Simulation summary

We ran r2SCAN meta-GGA on tetragonal Ac2SeSBr2 (P-4m2) (+1% biaxial strain in the (001) plane) and found that its length of lattice vector a is 5.249 Å, its unit-cell parameter c is 7.367 Å, its ρ is 5.930 g/cc, its ⟨dNN⟩ is 3.157 Å, its distance from bromine to the closest atom in its first coordination shell is 3.393 Å and its distance from Br to its farthest first-shell neighbor is 3.711 Å.
When tetragonal AlNbO4 (aluminium niobate) (I41md) is calculated with DFT (PBEsol), the ΔEf is -2.84 eV atom⁻¹.
We ran DFT (PBEsol) on monoclinic W2MoC2Si (Cm) (remark: without LO-TO splitting) and found that its maximum zone-center phonon frequency (no LO-TO splitting) is 653 cm-1.
When hexagonal Mn3Si (trimanganese silicide) (P63/mmc) is calculated with r2SCAN meta-GGA (remark: not the ground state; doubtful), the C44 is 82.89 GPa, the Poisson's ratio (Hill) is 0.254, the vL (polycrystal) is 6.185 km/s, the polycrystalline transverse sound velocity is 3.551 km/s and the elastic-constant Debye temperature TD is 499.5 K.
We ran GFN1-xTB (tight binding) on In2Ga2As3Sb (P3m1) (+1.6% uniaxial strain along [1-100]) (remark: without LO-TO splitting) and found that its maximum zone-center phonon frequency (no LO-TO splitting) is 246 cm-1.
We ran LDA (VWN) on TaRhIr2 (P4/mmm) and found that its electronic DOS in a window of about ±0.2 eV centered on the Fermi energy is 0.409 states/eV per atom and its ⟨vF⟩ is 5.984 10⁵ m/s.
When rhombohedral Ti3N (R-3c) is calculated with r²SCAN+SOC, the cell volume per atom is 13.8 Å³/atom.
When orthorhombic CoPdNi4 (Cmmm) (+0.75% biaxial strain in the (001) plane) is calculated with PET-OMat-S (machine-learned potential), the strain energy is 0.929 meV/atom and the average of the two in-plane principal stresses (tension taken as positive) is 1.675 GPa.